DFT (r2SCAN) gives a substitutional arsenic impurity at the tellurium site in CuNa$_{5}$O$_{2}$Te [P4/mmm, tetragonal] (1/4 substitution) a substitution energy E$_{sub}$ of 2.52 eV.
DFT (PBEsol) gives Se substituting for C in tetragonal YC2 [I4/mmm] (1 in 16) a substitution energy E$_{sub}$ of 1.20 eV.
DFT (PBEsol) predicts that a substitutional germanium impurity at the antimony site (site 1 of 4) in ordered In$_{0.75}$Al$_{0.25}$As$_{0.5}$Sb$_{0.5}$ [Cm, monoclinic] (1/8 substitution) has a substitution energy E$_{sub}$ of 0.66 eV.
r2SCAN+SOC predicts that a substitutional indium impurity at the mercury site (site 2 of 2) in ordered Cd$_{0.125}$Hg$_{0.375}$Zn$_{0.5}$Te [Pmm2, orthorhombic] (1/6 substitution) (remark: doubtful: it includes the strain energy of another functional's geometry) has a substitution energy E$_{sub}$ of 0.31 eV.
DFT (r2SCAN) gives Ag substituting for Pd in LaRhPdGa2 [I-4m2] (1 in 5) a substitution energy E$_{sub}$ of 1.48 eV.
DFT (r2SCAN) predicts that a substitutional sodium impurity at the platinum site (site 3 of 3) in intermetallic Pt$_{3}$Al [P4/mbm, tetragonal] (1/24 substitution) (remark: doubtful: a label or description may not fit the structure that was computed) has a substitution energy E$_{sub}$ of 0.88 eV.
DFT (r2SCAN) gives Mn substituting for Cr in L12 CrNi3 [Pm-3m] (1 in 8) a substitution energy E$_{sub}$ of -0.58 eV.
r2SCAN+rVV10 predicts that Os substituting for Ir in IrAs3 [Im-3] (1 in 8) has a substitution energy E$_{sub}$ of 1.40 eV.
DFT (LDA) predicts that a substitutional cobalt impurity at the nickel site in nickel rhodium sulfide NiRh$_{2}$S$_{4}$ [I4$_{1}$/amd, tetragonal] (1/4 substitution) (remark: doubtful: it includes the strain energy of another functional's geometry) has a substitution energy E$_{sub}$ of 0.04 eV.
DFT (PBEsol) gives Pt substituting for Fe in fcc Fe [Fm-3m] (1 in 27) (remark: doubtful) a substitution energy E$_{sub}$ of -0.05 eV.
PET-OMat-S (machine-learned potential) gives a substitutional samarium impurity at the yttrium site in C$_{3}$N$_{6}$Y$_{2}$ [C2/m, monoclinic] (1/6 substitution) a substitution energy E$_{sub}$ of 0.17 eV.
MS0 gives a substitutional cobalt impurity at the zinc site (site 2 of 5) in zinc sulfide ZnS [Cm, monoclinic] (1/15 substitution) (remark: doubtful: it includes the strain energy of another functional's geometry) a substitution energy E$_{sub}$ of 0.42 eV.